Computed values

gaseous POF3, name: phosphoryl fluoride by r2SCAN-D4//ωB97X-D3(BJ) (remark: not checked against measurements) => vertical ionisation energy (VIE) 13.13 eV, ionization energy (adiabatic) 12.28 eV, adiabatic electron affinity EA_ad 0.31 eV, vertical detachment energy of the anion 3.17 eV
amorphous In-Ga-Zn oxide (In:Ga:Zn = 2:3:1), O atom (bonded to 1 In, 2 Ga and 1 Zn; 3.45 Å from the defect) at interstitial H (charge -1; as H on metal; nearest metals Ga at 1.6 Å, In at 2.2 Å, Ga at 3.0 Å, Zn at 3.0 Å and Ga at 3.3 Å) by LAK on r2SCAN geometries (remark: such values missed their lab check; a learned potential made the glass; usually not the lowest form at this charge; includes a lasting rearrangement of the glass) => ¹⁷O quadrupolar coupling constant C_Q 3.88 MHz
Li and Zr co-doped wurtzite GaN (4.17% and 8.33% of cation sites, respectively), stress-free, one quasi-random Ga42Zr4Li2N48 cell, single domain by r2SCAN+rVV10 (remark: not checked against measurements) => piezoelectric tensor element e33 1.09 C/m2, piezoelectric tensor element e31 -0.47 C/m2, piezoelectric tensor element e15 -0.31 C/m2, e31,f -0.82 C/m2
H2O adsorbed on Si-terminated tetragonal MoSi2(112) by detailed balance with unit sticking on optB88-vdW//rev-vdW-DF2 (remark: the same calculation in rev-vdW-DF2 missed its lab check on binding energies) => base-10 logarithm of the desorption rate constant in s⁻¹ at 200 °C 11.3, base-10 logarithm of the desorption rate constant in s⁻¹ at 300 °C 11.9, base-10 logarithm of the desorption rate constant in s⁻¹ at 400 °C 12.3
otherwise bare Si(001)-2×1 with a single-atomic-layer Ge termination, reaction SiH2CH3* → SiH(CH3)* + H* (decomposition of an adsorbed fragment; the group's H moves to a surface Ge atom that is three or more bonds from its site, and its Si atom bonds to a surface Ge atom that is two bonds from its site) at the two atoms of one dimer (Ge-SiH2CH3 and Ge-H), 2.36 nm² cell by HSE06-D3(BJ)//r2SCAN+rVV10 (remark: not checked against measurements) => ΔEr to the product at the lowest-energy site found -0.26 eV
Ta in place of one Ni atom in the top plane of the Ni-terminated δ-Ni2Si(100) surface, axes b < a < c by r2SCAN+rVV10 on rescaled rev-vdW-DF2 geometries (remark: the same calculation in rev-vdW-DF2 missed its lab check on pure metals; the clean slab may be magnetic; run without spin, though it may be magnetic) => E_f(Ta_Ni) vs. solid Ta and FM bulk Ni 1.48 eV
β-Si3N4(0001) with 6.0 Si-H and 6.0 NH per nm², band of the bend of SiH bonded to three N (mixed with the antisymmetric Si-N stretch of NH bonded to two Si; the higher in wavenumber of 2 such; 3 modes per cell), 1.5 nm² cell by rev-vdW-DF2 (remark: not checked against measurements; less sure, as it couples to atoms that were held) => infrared band strength per cell for out-of-plane polarisation 33 km/mol
bare (100) face of TiN, Si atom (bonded to 3 C and Cl) of intact adsorbed SiMe3Cl, coverage 0.86 per nm² by r2SCAN on r2SCAN+rVV10 geometries (remark: at best metastable, as a reacted form is lower; the hole is probably overscreened in this small cell) => Bader charge of Si with the core hole (hole charge included) 1.74 e, number of electrons gained by the adsorbate on core-hole formation from Bader analysis, which overestimates the charge transfer 0.77
Nb + Ag system (two neutral atoms in free space), lowest electronic state found, classical scattering by the repulsive part of the potential, by centre-of-mass energy by scalar-relativistic r2SCAN (remark: not checked against measurements) => momentum-transfer cross section at 100 eV 4.81 Å², momentum-transfer cross section at 300 eV 3.10 Å², momentum-transfer cross section at 1000 eV 1.80 Å², momentum-transfer cross section at 3000 eV 0.969 Å²
the hcp Ru(0001) / 7 atomic planes of N-terminated rock-salt TiN(111) / hcp Ru(0001) junction, listed from the bottom up, matched at 9:7:9 surface cells, strained by up to 1.6%, each crystal's close-packed rows turned from the last one's by 19° then 19° by r2SCAN meta-GGA (remark: an idealized interface) => Q_Bader/A of the lower Ru 4.6 e/nm², areal Bader charge density of the TiN -9.2 e/nm², net charge per unit area of the top Ru from Bader analysis 4.6 e/nm²
hydrogenated amorphous silicon carbide (SiC:H) with 42% H (modelled as Si40C44H60), reaction Si-Si + HF → Si-F + H-Si of one molecule with one Si-Si bond, at one 2.49 Å bond picked for a low product, with the attacked Si bonded to 1 H, 2 C and 1 Si, and the leaving Si to 3 C and 1 Si at angles of 98°, 107° and 135° to the bond by rev-vdW-DF2 on r2SCAN+rVV10 geometries (remark: the same calculation in r2SCAN+rVV10 missed its lab check on reaction energies; the glass is a bond-switching model) => ΔE_rxn (vs. free molecule + empty glass, negative = favourable) -1.85 eV
unpassivated silicon (100) in the p(2×2) tilted-dimer structure, O atom (in OH; bonded to H, and to Si of the surface) of reacted SiMe3(OH) (split into C3H9Si (on Si) and OH (on Si)), coverage 0.85 per nm² by HSE06 ΔSCF on r2SCAN+rVV10 geometries (remark: its lab check passed, but had no case like this; other products may be lower) => O 1s XPS peak position on a binding-energy scale zeroed at the adsorbate-free surface's vacuum level and calibrated with one measured line 536.95 eV
a-InGaZnO₄ (6.9 OH/nm²), reaction O-H* + HfCl4 → O-HfCl3* + HCl at a full inhibitor layer of (dimethylamino)trimethylsilane (bound by SiMe3(NMe2) + H* → SiC3H9* + C2H7N; 3.4 per nm²), less one molecule per cell,, 1.16 nm² cell, gas at 10 Pa by transition-state theory on optB88-vdW//r2SCAN+rVV10 (remark: not checked against measurements; from a constrained structure, not a true saddle; one patch of a glass that a learned potential made; the rate leaves out the wait in a deeper state, so may be far too fast; the slab has a lower form; the top may be a constrained point on the way into the layer; with estimated vibrations) => common logarithm of the net per-site reaction rate in s⁻¹ at 150 °C, competition from other reactions ignored 1.8, common logarithm of the net per-site reaction rate in s⁻¹ at 250 °C, competition from other reactions ignored 1.3, common logarithm of the net per-site reaction rate in s⁻¹ at 350 °C, competition from other reactions ignored 1.0
H-covered Cu(111) at a coverage of 4.6 H atoms/nm², starting from the clean surface, removal of one surface atom as Cu(g), 0.66 nm² cell by r2SCAN+rVV10 (remark: not checked against measurements; an upper bound) => minimum removal energy over the sites sampled, any ligands coming from the surface 4.96 eV
bare Ru(0001), ordered monolayer of the thiol C10H5F17S (R-SH → RS* + ½ H2, R = 1H,1H,2H,2H-perfluorodecyl), 3.17 molecules per nm², 2 per cell by BEEF-vdW on rev-vdW-DF2 geometries (remark: not checked against measurements) => per-molecule reaction energy ΔEr (from the uncoated surface and gaseous reactant, ΔEr < 0 favorable) -2.51 eV, φ (uncoated substrate) 5.23 eV
gaseous ZnMe(NC4H8), name: methyl(pyrrolidino)zinc by ωB97M-V//ωB97X-D3(BJ) (remark: not checked against measurements) => vertical ionisation energy (VIE) 7.45 eV, ionization energy (adiabatic) 7.05 eV
gas-phase dissociative ionization e⁻ + Al(SiMe3)Cl → AlCl + SiMe3⁺ + 2 e⁻ by r2SCAN-D4//ωB97X-D3(BJ) (remark: not checked against measurements) => thermochemical threshold at 0 K 7.53 eV
a-Al₂O₃ (7.2 OH/nm²), surface O atom (bonded to 3 Al; accepting an H bond from O; 2.9 Å below the adsorbate-free surface's top heavy atom) beside reacted SiCl2 (turned into Cl2HOSi (with OH from the slab, on Al)), coverage 0.90 per nm² by r2SCAN+rVV10 (remark: one small patch, and a learned potential made the glass; the surface is metastable, as it has a lower form; other products may be lower) => smallest bonded O–Al distance 1.78 Å, largest bond length d(O–Al) 1.96 Å, accepted H-bond length (H···acceptor, O donor) 1.59 Å
interstitial O near the interface of SiO2 on Si3N4, 1.9 Å into the amorphous SiO2 from interface 1, bonded to 2 Si at charge +2, bonded to 2 Si at charge -2 by HSE06 hybrid DFT (remark: one site in one model; the defect moves or rebonds away from this site) => total spin magnetization in charge state +2 0.00 μ_B, distance from the O atom to its nearest bonded neighbor, Si, in the +2 charge state 1.591 Å, atomic charge of O in the intrinsic atomic orbital basis, charge state +2 -0.91 e
acid hydrolysis of the Si–N bond in the silicon nitride cluster model Si(NH₂)F₂-NH₂ by H₃O⁺ in aqueous solution, 3 further explicit waters, etchant at 1 mol/L, an alternative to the lowest path found, associative path by ωB97M-V/C-PCM//B3LYP-D4 (remark: this method missed its lab check; rough, as a constrained structure stands in for a saddle; ωB97M-V's Si-N barriers are far below those from measured etch rates) => overall free-energy barrier ΔG‡ (25 °C, largest climb from the reactants or any earlier minimum) 65.4 kJ mol⁻¹
a-HfO₂ (6.7 OH/nm²), reaction [C2H3O2]* + Hf(MeCp)2Me2 → Me* + [C2H3O2]Hf(MeCp)2Me* (Hf(MeCp)2Me2 = dimethylbis(methylcyclopentadienyl)hafnium) at a full inhibitor layer of acetic acid (bound by AcOH + OH* → C2H3O2* + H2O; 6.7 per nm²), 1.19 nm² cell, gas at 10 Pa by transition-state theory on optB88-vdW//r2SCAN+rVV10 (remark: not checked against measurements; from a constrained structure, not a true saddle; one patch of a glass that a learned potential made; other bonds change too; the product can fall back, so it assumes a further step that takes 1 s; with estimated vibrations) => common logarithm of the net per-site reaction rate in s⁻¹ at 150 °C, competition from other reactions ignored -24.4, common logarithm of the net per-site reaction rate in s⁻¹ at 250 °C, competition from other reactions ignored -22.8, common logarithm of the net per-site reaction rate in s⁻¹ at 350 °C, competition from other reactions ignored -21.8
SiO₂ on pseudomorphic Si₀.₇₅Ge₀.₂₅(110) with the in-plane lattice constant of Si, Si dangling bond (backed by three Si, a centre of the Pb family) with added F near the interface, 1.0 Å into the Si0.75Ge0.25 from interface 1 by HISS (remark: one site in one model; shallow levels aren't counted; a lower structure may be missing) => lowest-energy charge state over the entire Si₀.₇₅Ge₀.₂₅ bandgap 0.00 e
bare (10-10) face of AlN, surface Al atom (bonded to 3 N, and to Cl of the adsorbate; level with the adsorbate-free surface's top heavy atom; Al-N 1.79 to 1.90 Å, Al-adsorbate Cl 2.32 Å; one of 2 alike) beside intact adsorbed TiCl4, coverage 1.08 per nm² by PBEsol ΔSCF on r2SCAN+rVV10 geometries (remark: its lab check passed, but had no case like this; partly dissociated, with a bond stretched by over 18%; its calibration, in a metal, may not carry over) => Al 2p3/2 XPS peak position on a binding-energy scale zeroed at the adsorbate-free surface's vacuum level and calibrated with one measured line 77.92 eV
HF₂⁻ attack on a VO(OH)₂-OVO(OH)₂ cluster representing V₂O₅ with V–O bond rupture in aqueous medium, 3 further explicit waters, etchant at 1 mol/L, a path on which the metal first binds the new group by PBE0-D3(BJ)/SMD//B3LYP-D4 (remark: this method missed its lab check; includes the metal's uptake of water; the metal may hold too few waters; forms with a further bridge, which can be much lower, were left out) => relative free energy of the product complex (PC) at 25 °C, with the sum of the isolated reactants set to zero -5.5 kJ mol⁻¹
the reaction Ti(N(CH3)2)3Cp(g) + 2 SiHCl3(g) + 3 H2(g) → TiSi2(s) + 3 CH3NCH2(g) + 5/2 C2H4(g) + 6 HCl(g) by ωB97M-V with measured sublimation enthalpies and rev-vdW-DF2's formation energy of the solid (remark: this method missed its lab check) => 298 K reaction enthalpy 7.64 eV
bare tetragonal W2N(001), of the β-Mo2N type, RuO4 adsorbed, 1.46 nm² cell, gas at 10 Pa by transition-state theory on rev-vdW-DF2//r2SCAN+rVV10 (remark: not checked against measurements; its electronic state is in doubt; the slab has a lower form) => log10 θ_mol,eq (fractional, non-reactive) at 250 °C 0.0
Si₂₈B₆P₄O₇₅ model of BPSG with three B and two P for every 14 Si, reaction Si-O + NH3 → Si-NH2 + H-O of one molecule with one Si-O bond, at the bond with the lowest transition state found by r2SCAN on r2SCAN+rVV10 geometries (remark: barely checked against measurements; the glass is a bond-switching model; probably about 0.2 eV too low, to judge by coupled cluster on molecules) => activation energy relative to the molecule's lowest-energy state next to the bond 0.64 eV
bare monoclinic ZrO2(-111), Si atom (bonded to 2 N and 2 C) of intact adsorbed SiMe2(NMe2)2, coverage 0.75 per nm² by r2SCAN on r2SCAN+rVV10 geometries => Bader effective charge of silicon in the ground state 2.90 e, Bader charge of Si with the core hole (hole charge included) 2.25 e, number of electrons gained by the adsorbate on core-hole formation from Bader analysis, which overestimates the charge transfer 0.14
elementary step cyclo[CH₂CH₂CHCHCH]* → c-C5H6* + H* on IrAl(110) (Al/Ir termination) by harmonic transition-state theory on optB88-vdW//rev-vdW-DF2 (remark: the same calculation in rev-vdW-DF2 missed its lab check on barriers) => 200 °C forward rate constant, log10(k/s⁻¹) 8.1, 300 °C forward rate constant, log10(k/s⁻¹) 9.1, 400 °C forward rate constant, log10(k/s⁻¹) 9.8, log₁₀(k_−1/s⁻¹), reverse step, per site with θ = 1 for each reacting adsorbate, T = 300 °C 3.5
AlHCl* → AlH* + Cl* on Al/Sc-terminated Al₃Sc(111) by optB88-vdW//rev-vdW-DF2 (remark: this method puts whole depositions too far uphill) => reaction energy at infinite separation of the adsorbed species 0.06 eV
ferroelectric LiNbO₃ (R3c, rhombohedral), tungsten incorporated on the niobium sublattice (WNb) by r2SCAN with HSE06 band edges (remark: such peaks were too low in GaN) => peak photon energy emitted if hole capture by the 0 charge state is radiative 3.60 eV
amorphous mixed oxide of indium, gallium and zinc in the atomic proportions 5:1:3, O atom (bonded to 2 In and 2 Zn; 3.21 Å from the defect) (the higher in shift of 2 such) at an O vacancy holding one H (charge +1; as H on metal; the missing O was bonded to 3 In and 1 Zn; nearest metals Zn at 1.8 Å, In at 2.2 Å, In at 2.3 Å, In at 2.5 Å and In at 3.6 Å) by r2SCAN meta-GGA (remark: not checked against measurements; a learned potential made the glass; without the cell's charged background, about 0.2 eV higher per unit of positive charge; with the core hole its sign may differ) => initial-state ΔBE(O 1s) vs. the O mean in the defect-free film 0.23 eV, initial-state contribution to the O 1s binding energy shift, referenced to the same atom with no defect present 0.04 eV